AlGaO4S2Y2 (I4mm, No. 107) by BEEF-vdW => K0 108 GPa
Mg6NiPd4Pt (I4/mmm, No. 139), uniaxially strained by +1.6% along [001] by DFT-PBEsol (remark: without LO-TO splitting) => top zone-centre optical mode 330 1/cm
N2SSbSe (C2/m, No. 12) by rVV10 => mean density of states in a window of roughly ±0.4 eV centred on EF 0.357 states/eV per atom, modulus of rigidity (Hill average) 6.86 GPa, Hill-averaged Young's modulus 18.08 GPa, SbN2Se2–SbN2S2 mixing energy (C2/m endmembers as reference) 0.019 meV atom⁻¹, VRH Poisson's ratio 0.318
pyrite-type MgO2 by DFT-PBEsol (remark: without LO-TO splitting) => top zone-centre optical mode 903 1/cm
GaAlNSb (P-4m2) by DFT (LDA) => ΔHf -0.25 eV atom⁻¹
Ba2BiKO5 (Immm, No. 71) by DFT-PBEsol (remark: doubtful) => orientationally averaged effective hole mass (harmonic average) 1.766 m_e
AlS (Pnnm, No. 58) by DFT-HSE06 => theoretical minimum vertical band gap 2.809 eV
Cu2InNiSn8 (I4/mmm, No. 139) by DFT-r2SCAN => lowest optical phonon frequency at Γ (imaginary shown as negative) 46.95 1/cm
Be2SeTe3Zn2 (C2, No. 5) by HLE16 => orientationally averaged effective hole mass (harmonic average) 0.385 m_e
Zr3S3Se2Te (P3m1), -1.6% biaxial strain in the (0001) plane by rVV10 (remark: without LO-TO splitting) => top zone-centre optical mode 325 1/cm
CdN2Si (I-42d, No. 122), under 20 GPa pressure by DFT-HSE06 => theoretical band gap Eg 3.57 eV
CrMoW (Fmm2, No. 42) by TM => mean density of states in a window of roughly ±0.4 eV centred on EF 0.643 states/eV per atom, WCr2–WMo2 mixing energy (I4/mmm endmembers as reference) 37.62 meV atom⁻¹